| compound | space group | case | method | result |
|---|---|---|---|---|
| rhombohedral V₆C₃P | No. 146 | - | PBEsol+DMFT | largest lasting moment of a d shell in the paramagnet 0.202 μB; largest instantaneous moment of a d shell 1.819 μB; mass enhancement of the quasiparticles 1.283 |
| InAl4P4Sb | R3m | +2% biaxial strain in the (0001) plane | SCAN | electron effective mass 0.37 electron masses |